Calculated properties

| Crystal | Symmetry | Case | Method | Remark | Result |
|---|---|---|---|---|---|
| Nb<sub>4</sub>Ru<sub>3</sub>Al | P4/mmm | - | PET-OMAD-S (machine-learned potential) | - | elastic constant C44 71.41 GPa; Poisson's ratio (Hill average) 0.354; longitudinal speed of sound in a polycrystal 5.437 km/s; transverse speed of sound in a polycrystal 2.582 km/s; elastic Debye temperature 344.9 K |
| CuNiCo<sub>4</sub> | F-43m | - | MACE-MPA-0 (machine-learned potential) | without LO-TO splitting | top optical phonon 401 cm-1 |
| In4AlSb3P2 | Cm | +1% biaxial strain in the (001) plane | optB86b-vdW | - | energy relative to the unstrained cell 1.303 meV/atom; mean in-plane stress, positive in tension 0.714 GPa |
| AuCrS2 | R-3m | -1% biaxial strain in the (10-10) plane | r²SCAN50 | - | net moment 0.00 μB/atom |